Within LDA (VWN), rhombohedral ytterbium oxychloride (YbOCl) in R3̄m, rhombohedral is found to have a computed band gap of 0.00 eV.
Within AM05, monoclinic ordered Ba₂Si₀.₅Ge₀.₅S₂Se₂ in Pm, monoclinic is found to have a computed band gap of 2.18 eV.